DFT results

We ran r2SCAN on molybdenum replacing niobium in tetragonal ordered Ta0.5Nb0.5C in No. 129 (1 in 8) and found that its DOS within ~0.4 eV of E_F is 0.334 states/eV per atom.

When a neutral selenium vacancy in rhombohedral ScZrPSe in No. 160 (52-atom cell) is calculated with LDA, the DOS within ~0.4 eV of E_F is 0.398 states/eV per atom.

When a neutral Te vacancy (3-fold site) in Sn2Te3 in R-3m (35-atom cell) is calculated with rVV10, the DOS within ~0.4 eV of E_F is 0.601 states/eV per atom.

We ran HSE06 on orthorhombic RuWNiCuAl4 in No. 42 and found that its DOS within ~0.4 eV of E_F is 0.244 states/eV per atom.

We ran r2SCAN on tetragonal Ca8Bi5S in No. 82 and found that its DOS within ~0.4 eV of E_F is 0.406 states/eV per atom.

We ran r2SCAN on rhombohedral Nb8CuNi3Al12 in No. 166 and found that its DOS within ~0.4 eV of E_F is 0.514 states/eV per atom and its ΔH_mix relative to Nb2CuAl3 (R-3m) and Nb2NiAl3 (R-3m) is 0.477 meV per atom.

When chlorine replacing carbon (site 2 of 2) in rhombohedral Ti5C4N in No. 166 (1 in 16) is calculated with HSE06, the DOS within ~0.4 eV of E_F is 0.202 states/eV per atom.

When nitrogen replacing sulfur (site 6 of 6) in trigonal NbSnS3Se in No. 156 (1 in 18) is calculated with HISS, the DOS within ~0.4 eV of E_F is 0.275 states/eV per atom.

When nickel replacing iron in tetragonal La2FeIn8 in No. 123 (1 in 4) is calculated with r²SCAN+rVV10 (remark: not the ground state), the DOS within ~0.4 eV of E_F is 0.460 states/eV per atom, the electron spin polarization in an energy window around E_F is -8.73 % and the largest local spin magnetic moment μ_spin is 2.671 μB.

We ran SCAN+rVV10 on tetragonal MgSc3Ni2 in No. 123 and found that its DOS within ~0.4 eV of E_F is 0.716 states/eV per atom.

When a neutral platinum vacancy (5-fold site) in tetragonal La2Pt3AuAl4 in No. 115 (40-atom cell) is calculated with r²SCAN+SOC, the DOS within ~0.4 eV of E_F is 0.610 states/eV per atom.

We ran r2SCAN on cubic platinum (Pt) in No. 225 and found that its DOS within ~0.4 eV of E_F is 1.474 states/eV per atom.

We ran HSE06 on silicon replacing gallium in hexagonal Hf6CuGa2 in No. 189 (1 in 6) and found that its DOS within ~0.4 eV of E_F is 0.606 states/eV per atom.

We ran r²SCAN+D3(BJ)-ATM on SrLa2AlO in P4/mmm and found that its DOS within ~0.4 eV of E_F is 0.475 states/eV per atom.

We ran r2SCAN on B substituting for C in Mn23C6 in Fm-3m (1 in 6) (remark: doubtful) and found that its DOS within ~0.4 eV of E_F is 0.691 states/eV per atom, its electron spin polarization in an energy window around E_F is 4.79 %, its total spin magnetic moment of the cell is 32.08 μB and its largest local spin magnetic moment μ_spin is 3.663 μB.

We ran r2SCAN on hexagonal Nb2CN in No. 187 and found that its DOS within ~0.4 eV of E_F is 0.380 states/eV per atom.

We ran r²SCAN+D3(BJ)-ATM on chlorine replacing sulfur in hexagonal Sc2S in No. 186 (1 in 8) (remark: doubtful: the average over energy may be far from the value at the Fermi level itself, and can even change the other way) and found that its DOS within ~0.4 eV of E_F is 0.908 states/eV per atom.

When Pt substituting for Rh (site 2 of 3) in La2Rh4GaAs3 in C222 (1 in 12) is calculated with AM05, the DOS within ~0.4 eV of E_F is 0.674 states/eV per atom.

When Y3WO7 in C2221 is calculated with vdW-DF2, the DOS within ~0.4 eV of E_F is 0.268 states/eV per atom.

When a neutral antimony vacancy (next to 3 B) in monoclinic InB4Sb5 in No. 8 (30-atom cell) is calculated with HISS, the DOS within ~0.4 eV of E_F is 0.120 states/eV per atom.

We ran r2SCAN on a neutral Ge interstitial in Ca3In4Ge2 in P31m (27-atom cell) and found that its DOS within ~0.4 eV of E_F is 0.337 states/eV per atom.

When a neutral oxygen vacancy (next to 1 Ir) in rhombohedral LiIrBi2O6 in No. 146 (30-atom cell) is calculated with HSE06, the DOS within ~0.4 eV of E_F is 0.293 states/eV per atom.

We ran PBEsol on a neutral Ar interstitial in CuSO4 in P-42c (24-atom cell) (remark: doubtful) and found that its DOS within ~0.4 eV of E_F is 0.291 states/eV per atom, its electron spin polarization in an energy window around E_F is -45.59 %, its total spin magnetic moment of the cell is 1.994 μB and its largest local spin magnetic moment μ_spin is 0.572 μB.

We ran HSE06 on nickel replacing copper in tetragonal Au5CuBi in No. 123 (1 in 4) and found that its DOS within ~0.4 eV of E_F is 0.305 states/eV per atom.

We ran SCAN+rVV10 on a neutral strontium vacancy (site 1 of 3) in tetragonal ordered Sr0.75Ca0.25Ag in No. 123 (32-atom cell) and found that its DOS within ~0.4 eV of E_F is 0.670 states/eV per atom.

We ran OFR2 on FeSi2 in P4/mmm and found that its DOS within ~0.4 eV of E_F is 0.409 states/eV per atom.

We ran r2SCAN on W substituting for Pd in TaPd in P4/nmm (12.5% W) and found that its DOS within ~0.4 eV of E_F is 0.607 states/eV per atom.

We ran r2SCAN on a neutral Pd-on-Ge antisite in BaPd2Ge in P63/mmc (32-atom cell) and found that its DOS within ~0.4 eV of E_F is 0.506 states/eV per atom.

We ran PBEsol on boron replacing carbon (next to 3 Ta and 3 Ti) in trigonal TaTi2C3 in No. 164 (1 in 12) and found that its DOS within ~0.4 eV of E_F is 0.248 states/eV per atom.

When a neutral carbon vacancy in orthorhombic Nb3AlC in No. 63 (30-atom cell) is calculated with HSE06, the DOS within ~0.4 eV of E_F is 0.375 states/eV per atom.

We ran r2SCAN on Ti2MnFePt2Al2 in P-4m2 (remark: doubtful) and found that its DOS within ~0.4 eV of E_F is 0.701 states/eV per atom, its electron spin polarization in an energy window around E_F is -21.90 % and its largest local spin magnetic moment μ_spin is 3.086 μB.

We ran optB86b-vdW on orthorhombic Ti3S in No. 63 and found that its DOS within ~0.4 eV of E_F is 0.844 states/eV per atom.